Computed values

## Mo (Im-3m), Ta-N pair (Ta on Mo's site and interstitial N), 108-site supercell
r²SCAN results
remark: not checked against measurements; only an order of magnitude, with no vibrational entropy
log10 of the equilibrium pairing constant (the pairs' concentration over the product of the lone atoms', all per host atom, in dilute solution at 100 °C): 4.0
log10 of the equilibrium pairing constant (the pairs' concentration over the product of the lone atoms', all per host atom, in dilute solution at 400 °C): 2.5

## amorphous In-Zn-O with In:Zn = 2:1, O atom (neighbours Zn at 1.98 Å (which has 4 O), In at 2.16 Å (6 O), In at 2.19 Å (6 O), In at 2.30 Å (6 O)), pristine, quenched model 6
LAK ΔSCF on r2SCAN geometries results
remark: not checked against measurements; a learned potential made the glass
core-level O 1s binding-energy shift (relative to its element's mean in the defect-free film): -0.07 eV

## monoclinic hafnium oxide, complex of a Ti-on-Hf substitution and a Si-on-Hf substitution, charge +1, spin 1/2, about C1 symmetry, nucleus: Si with 5 O at 1.70 to 1.88 Å, part of the defect, 1.77 Å from the atom with the most spin
r2SCAN on HSE06 geometries results
remark: a lower, rearranged state exists; the isotropic part lacks core polarization
isotropic ²⁹Si hyperfine coupling a: 17.8 MHz
axial ²⁹Si hyperfine coupling b (A∥ = a + 2b): -0.52 MHz

## α-cristobalite SiO2(101) with 4.9 single silanols per nm², band of the rock of CH3 bonded to C (mixed with the C-C stretch of CH3 bonded to C; 2 modes per cell) at the reacting site before the step O-Ru(EtCp)* + N2H4 → O-Ru(NHNH2)* + EtCpH (earlier: Ru(EtCp)(dmpd) binds at O-H and loses dmpd as Hdmpd; dmpd = 2,4-dimethylpentadienyl), 1.6 nm² cell
GGA-PBEsol results
remark: not checked against measurements; another conformer than in r2SCAN+rVV10
infrared intensity (per cell, field normal to the surface): 2.0 km/mol

## Al3Ru2 (I4/mmm), Pt diffusing by the vacancy mechanism, Pt substituting for Al together with an Al vacancy as the initial state, whose lowest-energy solute-vacancy complex places Pt on an Ru site
RPBE on r2SCAN geometries results
remark: not checked against measurements; an upper bound; activation energies built on it missed their lab check
migration barrier (within the (001) plane): 1.35 eV
upper bound on the migration barrier (in all three dimensions): 2.73 eV
top of the highest hop in which the guest moves (above the lowest guest-vacancy pair): 0.51 eV

## Ta(110) with 0.8 F per nm² on its terrace, etch step *TaO + *F → TaOF(g) (the Ta is an adatom, and takes F from the terrace), 1.23 nm² cell
rev-vdW-DF2//r2SCAN+rVV10 results
remark: not checked against measurements
desorption energy of the gaseous product: 5.43 eV
desorption energy of the gaseous product (from its lowest adsorbed form found): 5.59 eV

## polar orthorhombic (Pca21) ZrO2 with Ca on 3.12% of the cation sites and W on 3.12% of the cation sites, stress-free, one quasi-random Zr30CaWO64 cell, single domain, axis 1 the long one and 3 along the polarization as counted from fluorite
r2SCAN+rVV10 results
clamped-ion piezoelectric constant e33: 0.65 C/m²
internal-strain part of the piezoelectric constant e33: -2.41 C/m²
clamped-ion elastic constant C33: 422 GPa

## the reaction CCCH2CH2CH(O)CO* → CCCH2CH2CHO* + CO* on Ir(100)
harmonic transition-state theory on optB88-vdW//rev-vdW-DF2 results
remark: the same calculation in rev-vdW-DF2 missed its lab check on barriers
log10 of the forward rate constant in s⁻¹ (200 °C): 8.3
log10 of the forward rate constant in s⁻¹ (300 °C): 9.3
log10 of the forward rate constant in s⁻¹ (400 °C): 10.0
log10 of the backward rate constant in s⁻¹ (300 °C, per site at unit coverages): -1.7

## antipolar Pbca-Hf0.5Zr0.5O2 with 6.25% of the host cations replaced by lutetium and 1.56% of the oxygen sites left vacant to compensate, -2% biaxial strain relative to the polar phase's (001) plane, lowest-energy orientation for this phase, one Hf15Zr15Lu2O63 SQS cell
r²SCAN results
remark: not checked against measurements
energy relative to the polar Pca21 film: -40.1 meV per formula unit

## excess fluorine atom in a-W64B20N16, one cell, most stable site, distances to neighboring W atoms 2.12, 2.25 and 2.39 Å, without ZPE correction
r²SCAN results
remark: not checked against measurements; a site's energy may be too low, if the glass itself settled; a most stable site has a host atom moved to another place, and a lower one may have been missed; a learned potential made the glass
solution energy at the most stable site (per atom, from F2 gas): -3.41 eV

## CH3N(CH)CH3 adsorbed on Al/Cu-terminated θ-CuAl2(101)
rev-vdW-DF2 results
shortest bond from adsorbate C to surface Al: 1.97 Å
shortest bond from adsorbate C to surface Cu: 1.99 Å
shortest bond from adsorbate N to surface Al: 2.07 Å
longest C-N bond length within the adsorbate: 1.50 Å

## amorphous Ga2O3, O atom (bonded to 4 Ga at 1.87 to 2.18 Å), defect-free, quenched sample 8
r2SCAN with semicore states results
remark: such values missed their lab check; a learned potential made the glass
quadrupole coupling C_Q of ¹⁷O: 2.95 MHz

## gaseous SeH(iPr), name: hydrido(isopropyl)selenium
ωB97M-V//ωB97X-D3(BJ) results
remark: the ion is at best metastable
Se 4p share of the extra electron's orbital in the fragmented anion: 95 %
root-mean-square radius of the extra electron's orbital in the fragmented anion: 1.7 Å

## Ru (ruthenium) (P63/mmc), ordered alloy with palladium at a site fraction x = 1/16 on the ruthenium sublattice, neutral Ru15Pd supercell, space group P-6m2, uniaxial tension along [0001], all other stress components relaxed
RPBE results
true tensile stress (at 12.5% tensile strain): 32.0 GPa
true tensile stress (at 15% tensile strain): 31.7 GPa
true tensile stress (at 17.5% tensile strain): 31.0 GPa

## NiAl (nickel monoaluminide) (Pm-3m), Nb diffusing by the vacancy mechanism, replacing aluminum, with an aluminum-site vacancy as its partner
optB86b-vdW on r2SCAN geometries results
remark: the same calculation in r2SCAN missed its lab check; an upper bound
activation energy of diffusion at a fixed vacancy concentration: 1.55 eV

## wet-etch scission of the Si-Si bond of the phosphorus-doped silicon model cluster SiF3-SiH2PH2 by HF2⁻, 3 additional explicit water molecules, 1 M etchant, associative mechanism
ωB97M-V/SMD//B3LYP-D4 results
remark: this method missed its lab check; in ωB97M-V/SMD it lies below a neighboring minimum, so is no barrier from that side
Gibbs energy of the fourth transition state relative to the separated reactants (2 H transfers, 25 °C): 15.9 kJ/mol

## (2×1) Si(100) with one iodine atom chemisorbed on each atom of the surface dimers, etch step (*Si)2(*SiI)SiI + H2O(g) → (*Si)2(*SiI)Si(OH) + HI(g) (H2O replacing I), in-plane cell area of 1.18 nm²
r2SCAN+rVV10 results
remark: includes the strain of a crowded layer; its k-points omit Γ, so the gap may be too wide
highest occupied level of the slab (before the step, relative to vacuum): -5.53 eV
lowest unoccupied level of the slab (before the step, relative to vacuum): -4.13 eV
highest occupied level of the slab (after the step, with any gaseous product gone, relative to vacuum): -5.47 eV

## alpha-alumina (R-3c), complex of a Mg-on-Al substitution and a Ca-on-Al substitution, lowest-energy configuration for each charge state
HSE results
remark: the supercell may bias an open shell's anisotropy; not checked against measurements
slope of the formation energy with tensile biaxial strain in the (001) plane (charge -1, Fermi level at the valence band top): -552 meV/%
slope of the formation energy with tensile strain under uniaxial stress along [100] (charge -1, Fermi level at the valence band top, minimum over orientations): -239 meV/%
slope of the formation energy with tensile strain under uniaxial stress along [100] (charge -1, Fermi level at the valence band top, maximum over orientations): -164 meV/%

## AlN (aluminum nitride), complex of a Ti-on-Al substitution and a Be-on-Al substitution, charge -1, spin 1/2, about Cs symmetry, nucleus: Al with 4 N at 1.85 to 1.90 Å, 3.22 Å from the atom with the most spin, mean of 2 alike
r2SCAN on HSE06 geometries results
remark: the isotropic part lacks core polarization
isotropic ²⁷Al hyperfine coupling a: 10.1 MHz
axial ²⁷Al hyperfine coupling b (A∥ = a + 2b): 0.90 MHz

## an extra P atom in amorphous Ti37Al27C36, relaxed from the largest voids, mean over sites
r²SCAN results
remark: this method missed its lab check; a learned potential made the glass; an estimate, as the glass settled further at some sites; single hops understate the barrier to diffusion
solution energy at the easiest hop's saddle (against bulk P): 0.59 eV

## a 6-atom Zn cluster on monolayer 1T-HfS2, lowest heaped or upright form
r2SCAN+rVV10 results
shortest Zn-Zn distance within the cluster: 2.39 Å
shortest distance to a surface S atom: 2.39 Å
net Bader charge on the cluster: 1.38 e
net Hirshfeld spin moment on the cluster: 0.0 μB
adhesion energy against the free cluster frozen in this shape (positive if bound): 3.33 eV

## MoSi2 (molybdenum disilicide) (I4/mmm), Cr impurity, Δμ_i ≤ 0 and vacancy E_f ≥ 0 as the only bounds on the rich limits, no limits from other compounds
RPBE on r2SCAN geometries results
remark: not checked against measurements; may not be converged with the cell's size; this route is in doubt
equilibrium activation energy of diffusion as an interstitial, from its most stable site (Mo-rich): 5.97 eV
equilibrium activation energy of diffusion as an interstitial, from its most stable site (Si-rich): 7.35 eV

## ordered Hf0.5Zr0.5O2 (Pc), complex of a Ta-on-Hf substitution and a Mg-on-Hf substitution, polar orthorhombic phase, Hf and Zr in alternate (001) planes, charge -2, spin 1/2, about C1 symmetry, nucleus: Ta with 7 O at 2.01 to 2.31 Å, part of the defect and with the most spin
r2SCAN on HSE06 geometries results
remark: transition-metal guests' couplings missed their lab check; the orbital term is left out, and may be large; the isotropic part lacks core polarization; in a test radical the isotropic part was over 25% off the all-electron value
axial ¹⁸¹Ta hyperfine coupling b (A∥ = a + 2b): -60.8 MHz

## surface step SiH3CH3* → CH3* + SiH3* on Si-terminated C54-TiSi2(111) with a preadsorbed Ti coverage of 17.6 nm⁻², A = 1.36 nm²
RPBE//rev-vdW-DF2 results
remark: the barrier may be far too high, as the path may not begin at the reactant's lowest pose; the program warned about an electronic state; the path may rise further; only an estimate, as no saddle converged; further bonds break past the saddle
energy of the transition state relative to the gas-phase reactant: 0.05 eV